Formula & Symmetry & System & Functional & Result \\
\hline
Pt₂Cu₂Al & R3̄m & neutral Cu(Al) defect, 35-atom supercell, elemental reference states & DFT (PBEsol) & defect formation energy -0.05 eV \\
LuF₃ & Pm3̄m & neutral Fᵢ defect, 32 atoms per supercell & r²SCAN+D3(BJ) & net spin moment of the cell 1 μB; largest spin moment on one atom 0.482 μB \\